- the reaction RhCp(CO)2* → RhCp(CO)* + CO* on Rh(111) precovered with 3.8 NH per nm², 1.57 nm² cell: r2SCAN+rVV10//rev-vdW-DF2 (remark: the same calculation in rev-vdW-DF2 missed its lab check on clean surfaces' barriers; the slab's lower magnetic state isn't used) Ea from the adsorbed reactant 0.27 eV, apparent activation barrier, referenced to the gas-phase reactant -3.07 eV, coverage-induced shift of the transition-state energy from its clean-surface value, both relative to the gas phase 0.53 eV
- amorphous HfO2 surface bearing 6.7 OH groups per nm², reaction O-[C6H11]* + HfCp(NMe2)3 → O-Hf(C5H5)(NMe2)2* + [C6H11]NMe2 (HfCp(NMe2)3 = (cyclopentadienyl)tris(dimethylamido)hafnium) at a full inhibitor layer of 3-hexyne (bound by hexyne + H* → C6H11*; 2.5 per nm²), less one molecule per cell,, 1.19 nm² supercell: HSE06-D3(BJ)//r2SCAN+rVV10 (remark: not checked against measurements; an unconfirmed saddle; one patch of a glass that a learned potential made) apparent activation energy relative to the separated reactants 0.65 eV, activation energy from the adsorbed state 1.88 eV
- a-InGaZnO4 (cooling rate 3 K/ps), In atom (bonded to 6 O; 2.68 Å from the defect) at interstitial H (charge +1; as a hydroxyl; nearest metals Ga at 2.5 Å, Ga at 2.5 Å, In at 2.7 Å, In at 2.7 Å and In at 3.0 Å): LAK on r2SCAN geometries (remark: such values missed their lab check, which had only other elements; a learned potential made the glass; the sign means little, as η is near 1) ¹¹⁵In quadrupolar coupling constant C_Q 245 MHz
- rutile germanium(IV) oxide (P42/mnm, #136), oxygen vacancy (V_O), charge +1, spin 1/2, about C2v symmetry, nucleus: O with 3 Ge at 1.88 to 1.91 Å, 1.88 Å from the atom with the most spin, mean of 2 alike: DD-PBE0 on HSE06 geometries (remark: this charge is never the stable one) ¹⁷O isotropic hyperfine coupling constant -24.6 MHz, ¹⁷O axial hyperfine parameter b with A∥ = a + 2b -3.77 MHz, oxygen-17 quadrupole coupling constant (QCC) 8.36 MHz, atomic spin population (Voronoi partitioning) 0.024 electrons